Simulation summary

r²SCAN ΔSCF on r²SCAN+rVV10 geometries run on clean RuAl(110), surface Ru atom (bonded to 6 Al and 4 Ru, and to N of the adsorbate; 0.3 Å above the adsorbate-free surface's top heavy atom) beside intact adsorbed NO, coverage = 1.00/nm2 (remark: its lab check passed, but had no case like this; at best metastable, as a reacted form is lower) finished: binding energy offset of the ruthenium 3d5/2 photoemission peak from the substrate's own peak = 1.27 eV, Ru 3d5/2 initial-state shift vs. the substrate line = 1.11 eV, Ru 3d5/2 final-state shift vs. the substrate line = 0.16 eV